Be3PBi (Pmm2); LAK (remark: doubtful: it includes the strain energy of another functional's geometry); heat of formation 0.3 eV atom⁻¹
rhombohedral NaAu4Sb2 (R-3m); PET-OMAD-S (machine-learned potential); heat of formation -0.1 eV atom⁻¹
orthorhombic ordered In0.75Ga0.25P (Pmmm); r2SCAN (remark: doubtful: it includes the strain energy of another functional's geometry); heat of formation 0.2 eV atom⁻¹
hexagonal In2GaAlSe6 (P-6m2); PBE; heat of formation -0.5 eV atom⁻¹